First-principles data

CdSe(000-1)–Zr interface by r2SCAN with HSE06 band edges (remark: this method failed a lab check: a barrier's change between two contacts on one III–V crystal; this method failed a lab check: a barrier's change between two nitrides or other such compounds on Si or Ge) → electron barrier -0.10 eV, hole barrier 1.51 eV
Bi(0001) contact to 1L MoS2 by r2SCAN+rVV10 with HSE06 band edges (remark: this method failed a lab check: a barrier's change between two contacts, against spectra) → electron barrier 0.211 eV, hole barrier 1.866 eV
Pt(100) contact to 1L h-BN by r2SCAN+rVV10 with HSE06 band edges → electron barrier 3.824 eV, hole barrier 1.797 eV
InAs(001)–BaGe interface by r2SCAN with HSE06 band edges (remark: this method failed its lab check) → electron barrier -0.66 eV, hole barrier 0.91 eV